{"formula": "Hf3S4Te2", "sg": "No. 12", "case": "2D form, 2 layers", "xc": "r2SCAN+D3(BJ)", "calculated bandgap energy [eV]": 0.00}
{"formula": "(100)-oriented LaZnAs2 surface", "sg": "No. 129", "case": "6.1 Å film", "xc": "HSE06", "calculated bandgap energy [eV]": 0.00}
{"formula": "(110)-oriented CuInSn surface", "sg": "No. 216", "case": "13.4 Å film", "xc": "HSE06", "calculated bandgap energy [eV]": 0.00}
{"formula": "Ra2SrPtO6", "sg": "Fm-3m", "case": "(110) surface, 6.1 Å film", "xc": "HSE03", "remark": "doubtful", "calculated bandgap energy [eV]": 0.34}
{"formula": "(100)-oriented LaNiGe3 surface", "sg": "No. 107", "case": "6.6 Å film", "xc": "HSE06", "calculated bandgap energy [eV]": 0.00}
{"formula": "IrNiO4", "sg": "P2/c", "case": "(001) surface, 10.0 Å film", "xc": "r2SCAN", "calculated bandgap energy [eV]": 0.00}
{"formula": "(11-20)-oriented Sc4GaGeC2 surface", "sg": "No. 187", "case": "4.9 Å film", "xc": "HSE06", "calculated bandgap energy [eV]": 0.00}
{"formula": "(100)-oriented IrPd2Zn5 surface", "sg": "No. 139", "case": "5.8 Å film", "xc": "HSE06", "calculated bandgap energy [eV]": 0.00}
{"formula": "Ti3Al", "sg": "No. 59", "xc": "HSEsol", "calculated bandgap energy [eV]": 0.00, "experiment": "Ti3Al (P63/mmc): band gap = 0 eV (metallic, no gap)"}
{"formula": "HfRh2Al5", "sg": "No. 139", "xc": "HSE06", "calculated bandgap energy [eV]": 0.00}
{"formula": "HgB2SnO6", "sg": "R-3", "xc": "HSEsol", "calculated bandgap energy [eV]": 3.58}
{"formula": "YBiO4", "sg": "P2/c", "xc": "r2SCAN+D3(BJ)", "calculated bandgap energy [eV]": 1.20}